We ran r2SCAN with semicore states on an In atom (bonded to 5 O at 2.08 to 2.31 Å) in InGaZnO4 with an amorphous structure (pristine, quenched model 7) (remark: such values missed their lab check, which had only other elements; a learned potential made the glass) and found that its quadrupole coupling C_Q of ¹¹⁵In is 197 MHz.